Crystal  System  Functional  Remark  Specific resistance of one spin channel alone (spin up) [fΩ m²]  Specific resistance of one spin channel alone (spin down) [fΩ m²]
Mn substituting for Ti at the (131) twin boundary in C54 TiSi2  1.37 solute atoms per nm², with a the shortest axis and c the longest  LDA + Landauer transport  the same calculation in r2SCAN missed its lab check on pure metals' clean boundaries; what a magnetic solute adds depends strongly on the functional; the functionals differ on the solute's moment; may not be converged; its magnetic state is unsure  3.90  3.90